First-principles data

Crystal & Space group & System & Theory & Atomic volume [Å3/atom] \\
\hline
KAgCl3 & R-3c & +1.6% biaxial strain in the (0001) plane & PBEsol & 25.1 \\
AgLiAl$_{2}$Te$_{4}$ & I$\bar{4}$ & - & PBEsol & 29.6 \\